Computed values

MgSc₄Se₈Zn (F4̄3m, cubic), (001) biaxial strain, ε = +1% | DFT (r2SCAN) | average volume per atom 25 Å3/atom
AgCu₂Pt (Pmm2, orthorhombic) | DFT (PBEsol) | average volume per atom 14 Å3/atom
GeLaMn (P4/nmm, tetragonal) | r2SCAN+SOC | calculated energy gap 0.0 eV
LiNaSSe₃V₂ (C2/m, monoclinic), (001) biaxial strain, ε = +1.5% | hybrid DFT (HSE06) (remark: doubtful) | hole conductivity effective mass (directional harmonic mean) 1.192 mₑ
Cd₂Se₅Sn₂Zn (R3m, rhombohedral) | DFT (r2SCAN) | electronic DOS in a window of about ±0.2 eV centered on the Fermi energy 0.073 states/eV per atom
Hg₃Mg₃SSe₅ (P3m1, trigonal) | DFT (PBEsol) | arithmetic mean of the Voigt and Reuss shear moduli 14.05 GPa | Hill-averaged Young's modulus 38.57 GPa | C11 70.79 GPa | C12 44.14 GPa | C13 36.76 GPa | C33 75.31 GPa
Al₆TaV (Cmmm, orthorhombic), +2% (010) biaxial strain, out-of-plane dimension fixed | DFT (r2SCAN) (remark: doubtful) | strain energy 12.96 meV per atom
Ba2Au6Tl5Pb (Pm) | DFT (PBEsol) | calculated energy gap 0.0 eV
C4H7I2NS2 (Cc) | DFT (PBEsol) | E_f -0.2 eV atom⁻¹
K6Na6BiAs3 (Cm) | DFT (r2SCAN) | crystal density 2.608 g/cc | mean NN distance 3.196 Å | cell length a 22.60 Å | b 5.364 Å | lattice parameter c 9.281 Å | angle β between the conventional lattice vectors a and c 114.1 deg
Ti4Se5S3 (Pm) | HSE06+D3(BJ) | electronic DOS in a window of about ±0.4 eV centered on the Fermi energy 0.141 states/eV per atom
NiSe₄W (P2/c, monoclinic), +1.5% uniaxial deformation along [100] | SevenNet-l3i5 (machine-learned potential) | average volume per atom 19 Å3/atom